DFT results

crystal, space group, theory, remark, mixing enthalpy with respect to R3m HfTiNi₂Si₂ and R3m HfTiNi₂Ge₂ [meV/atom]
Hf₂Ti₂Ni₄SiGe₃, Cm, mBEEF, doubtful: it includes the strain energy of another functional's geometry, 2.061
Hf₂Ti₂Ni₄Si₃Ge, Cm, DFT (PBEsol), -, 3.035